First-principles data

According to r²SCAN+rVV10, a loss peak (mostly the Si-H stretch of SiH bonded to three Si) in the infrared difference spectrum (after less before, reacting groups only, field normal to the surface, 20 cm-1 line width) of the step SiH2Cl2(g) → SiH2Cl* + Cl* (at two bonded surface atoms (bare Ge and bare Ge)) on otherwise H-saturated Si(110) surface (1.3 nm² cell) (remark: the product may have lower forms) has a harmonic frequency of 2140 1/cm.
At the rev-vdW-DF2 level, the band of the bend of CH bonded to two C and Hf (the 5th highest in wavenumber of 5 such; 2 modes per cell) at the reacting site after the step O-H* + Hf(MeCp)2Me(OMe) → O-Hf(MeCp)2(OMe)* + CH4 on α-cristobalite SiO2(101) with a single-silanol density of 4.9 nm⁻² (1.6 nm² cell) (remark: such values missed their lab check in r2SCAN+rVV10; the product may have lower forms) shows an intensity-weighted mean harmonic frequency of 784 1/cm.